{"compound": "Hf2TiSiC4", "space_group": "P3m1", "method": "B3LYP", "theoretical energy band gap [eV]": 2.14}
{"compound": "H2As2ZrO6", "space_group": "P-3m1", "method": "DSH", "theoretical energy band gap [eV]": 8.17}
{"compound": "CsNaIn2Si2", "space_group": "P4mm", "method": "GAM", "E_f [eV/atom]": 0.26}
{"compound": "Sr2AsBr", "space_group": "C2/m", "method": "PET-OMat-S+D3(BJ) (machine-learned potential)", "volume per atom [Å³ per atom]": 32.2}
{"compound": "V4Ni", "space_group": "C2/m", "method": "r²SCAN", "volume per atom [Å³ per atom]": 12.6}
{"compound": "SrYNO", "space_group": "P4/mmm", "method": "HSE", "ρ [g cm⁻³]": 5.433, "mean distance to the closest neighbouring atom [angstrom]": 2.478, "length of lattice vector a [angstrom]": 3.505, "c-axis lattice parameter [angstrom]": 5.138, "mean distance between the strontium site and the 6 closest atoms [angstrom]": 2.509}
{"compound": "TaNbSi4", "space_group": "Cm", "method": "PET-MAD-S 1.6 (machine-learned potential)", "volume per atom [Å³ per atom]": 16.2}
{"compound": "MnSc2S2Se2", "space_group": "P1", "method": "BEEF-vdW", "volume per atom [Å³ per atom]": 28.0}